Simulation summary

crystal, symmetry, case, measured, method, remark, result
SnSi3Ge4, Cm, "ordered, space group Cm, 33% unlike pairs", -, GGA-PBE, -, lattice constant a 26.67 Å; lattice constant b 4.066 Å; lattice constant c 7.059 Å; density 4.299 g/cm³; mean distance to the nearest neighbour 2.449 Å; β of the conventional cell 95.08 °
As4P3Br3, -, "sheet, uniaxial strain εxx = +1.2%, x ∥ shortest lattice vector", -, GGA-PBE, -, lattice constant a 3.693 Å; lattice constant b 24.68 Å; mean distance to the nearest neighbour 2.507 Å; height between the outermost atoms 4.275 Å; shortest distance from Br to its first shell of neighbours 2.668 Å; longest distance from Br to its first shell of neighbours 2.830 Å
WNb, Cmmm, -, -, optB86b-vdW, -, density of states within about 0.2 eV of the Fermi level 0.623 states/eV per atom; mean Fermi velocity 7.526 10⁵ m/s
HgCdSeTe, I-4m2, -, -, r2SCAN meta-GGA, -, energy relative to the Pmm2 order -1.451 meV/atom
Ga6Al2TeSe7, P3m1, -, -, PBE+D3(BJ), -, hole mass (harmonic mean over directions) 0.275 m_e
rutile-type WO2, -, -, -, LDA+U, -, computed band gap 0.0 eV
Pd2AgCu, Fm-3m, -, -, GGA-PBEsol, doubtful, density of states within about 0.2 eV of the Fermi level 0.546 states/eV per atom
rutile-type ZrO2, P42/mnm, +2.4% biaxial strain in the (001) plane, "unstrained ZrO2 (monoclinic, P21/c): highest zone-centre phonon = 757 cm⁻¹ (highest Raman-active mode, Raman spectroscopy)", GGA-PBEsol, without LO-TO splitting, highest zone-center phonon frequency 728 cm⁻¹